First-principles data

## dissociation of adsorbed Co(CH₂CHCH₂)(CO)₃ into adsorbed Co(CH₂CHCH₂)(CO)₂ and CO on Si-terminated CoSi₂(111) with 8.1 preadsorbed H atoms per nm², slab cell with a surface area of 1.49 nm²
r2SCAN+rVV10//rev-vdW-DF2 results
remark: the same calculation in rev-vdW-DF2 missed its lab check on clean surfaces' barriers; the layer has a lower arrangement that the search missed
reaction barrier measured from the adsorbed reactant: 0.25 eV